Zn substituting for Ni (site 7 of 7) in IrNi7GeSi7 (Pm) (1 in 14) was studied in HSE, where its DOS near E_F (about ±0.4 eV) equals 0.213 states/eV per atom. Within AM05, SrPtZn (Pnma) is found to have a V/N of 21.4 A^3/atom.